According to r²SCAN+rVV10, GaN, layered hexagonal, buckling suppressed by constraint, cation-site dopants Ca (25%) and Nb (12.5%) (stress-free, one quasi-random Ga30Ca12Nb6N48 cell) has an effective coordination number of gallium of 3.9, a mean bond distance of Ga to its bonded neighbours of 2.001 Å, an effective coordination number of niobium of 4.0, a mean bond distance of Nb to its bonded neighbours of 1.998 Å, an effective coordination number of calcium of 4.8 and a mean bond distance of Ca to its bonded neighbours of 2.292 Å. According to r²SCAN+rVV10, layered hexagonal (held flat) GaN with Li on 12.5% of the cation sites and Zr on 25% of the cation sites (stress-free, one quasi-random Ga30Zr12Li6N48 cell) has an effective coordination number of gallium of 3.8, a mean bond distance of Ga to its bonded neighbours of 1.983 Å, an effective coordination number of lithium of 4.3, a mean bond distance of Li to its bonded neighbours of 2.141 Å, an effective coordination number of zirconium of 4.5 and a mean bond distance of Zr to its bonded neighbours of 2.101 Å.